{"compound": "amorphous InGaZnO4 of low density (5.53 g/cm³)", "system": "O atom (bonded to 1 In and 2 Ga; to 2 In and 2 Ga without the defect; 3.96 Å from the defect) at interstitial H (charge -1; as H on metal; nearest metals Zn at 1.7 Å, Ga at 1.8 Å, Zn at 2.2 Å, Ga at 2.9 Å and Ga at 3.1 Å)", "method": "LAK on r2SCAN geometries", "remark": "such values missed their lab check; a learned potential made the glass; usually not the lowest form at this charge", "¹⁷O quadrupole coupling constant (C_Q) [MHz]": 4.27}